a-InGaZnO<sub>4</sub> obtained at a quenching rate of 3 K ps⁻¹, In atom (bonded to 5 O; 3.08 Å from the defect) at an O vacancy (charge +2; the missing O was bonded to 1 In, 2 Ga and 1 Zn; nearest metals In at 2.2 Å, Zn at 2.4 Å, Ga at 2.5 Å, Ga at 2.8 Å and In at 3.1 Å)
functional: r²SCAN
remark: such values missed their lab check, which had only other elements; a learned potential made the glass
C_Q(¹¹⁵In): -173 MHz
η (EFG): 0.38